First-principles data

## Mo₂NbN₃ (space group Pmn2₁, No. 31)
r2SCAN results
ΔH_f: -0.77 eV/atom

## NiAlGe2 (space group Pnma)
r2SCAN results
ΔH_f: 0.03 eV/atom

## CaK₂Te₂ (space group Ibam, No. 72)
r2SCAN+rVV10 results
ΔH_f: -1.41 eV/atom

## LiFeRh2 (space group Fm-3m)
r2SCAN results
ΔH_f: -0.20 eV/atom

## ScFeSb₂O₆ (space group R3, No. 146)
r2SCAN+U+rVV10 results
ΔH_f: -2.10 eV/atom

## Mg₃Sb₂S (space group P6̄m2, No. 187)
rev-vdW-DF2 results
ΔH_f: -0.51 eV/atom

## Nb₂SiO₇ (space group P2, No. 3)
r2SCAN+rVV10 results
ΔH_f: -2.95 eV/atom

## Cu₃Zr (space group Cmcm, No. 63), nonmagnetic calculation
r2SCAN results
ΔH_f: -0.10 eV/atom

## Ta₂ZrCaO₆ (space group Pmmm, No. 47)
r2SCANh results
ΔH_f: -3.20 eV/atom

## Ta₃O₄N (space group P6₃/m, No. 176)
r2SCAN results
ΔH_f: -2.48 eV/atom

## AuRuF7 (space group C2/m)
r2SCAN+rVV10 results
ΔH_f: -1.62 eV/atom

## Hg₃B₂H₈Te₂ (space group C2, No. 5)
r2SCAN+rVV10 results
ΔH_f: 0.01 eV/atom

## MoAu₂O₆ (space group P4₂/mnm, No. 136)
r2SCAN results
ΔH_f: -0.69 eV/atom

## Ga₂PdZnTe₅ (space group P3m1, No. 156)
r2SCAN+rVV10 results
ΔH_f: -0.34 eV/atom

## CaZr3P4 (space group R-3m)
r2SCAN results
ΔH_f: -1.51 eV/atom

## W₃Zr₂N₆ (space group P6₃/mcm, No. 193)
r2SCAN+rVV10 results
ΔH_f: -1.08 eV/atom

## Ag₂AlO₄B (space group Pna2₁, No. 33)
r2SCAN results
ΔH_f: -1.81 eV/atom

## GaSi₃N₅ (space group Cm, No. 8)
r2SCAN results
ΔH_f: -1.01 eV/atom

## Co₆LaCa₅N₆ (space group P4̄m2, No. 115)
r2SCAN results
ΔH_f: -0.73 eV/atom

## Pt₃TiSc₂ (space group Immm, No. 71)
r2SCAN results
ΔH_f: -1.23 eV/atom

## In₄SrNa₁₅O₉F₁₁ (space group Pm, No. 6)
r2SCAN results
ΔH_f: -2.52 eV/atom

## FeWMg₂ (space group P4/nmm, No. 129)
r2SCAN results
ΔH_f: 0.07 eV/atom

## CaSnGe2Se4 (space group P4/mmm)
r2SCAN+rVV10 results
ΔH_f: -0.74 eV/atom

## LiBa2BrO6 (space group P-3m1)
r2SCAN results
ΔH_f: -1.55 eV/atom

## Mn₂Ca₂P₃H (space group Cmcm, No. 63)
r2SCAN results
ΔH_f: -0.92 eV/atom

## RuY₂O₆ (space group P2₁2₁2₁, No. 19)
r2SCAN results
ΔH_f: -2.59 eV/atom

## MgBa₃Te₄ (space group P2₁/m, No. 11)
r2SCAN results
ΔH_f: -1.84 eV/atom

## HfLaO (space group P3̄, No. 147)
r2SCAN results
ΔH_f: -1.99 eV/atom

## LaIBr (space group R3m, No. 160)
r2SCAN+D4 results
ΔH_f: -1.87 eV/atom

## La2Fe3Ga14 (space group I4mm)
r2SCAN results
ΔH_f: -0.34 eV/atom

## RuAgS₃ (space group Pnma, No. 62)
r2SCAN+rVV10 results
ΔH_f: -0.12 eV/atom

## TaHfCuTe₅ (space group P2₁/m, No. 11), nonmagnetic calculation
r2SCAN+rVV10 results
ΔH_f: -0.53 eV/atom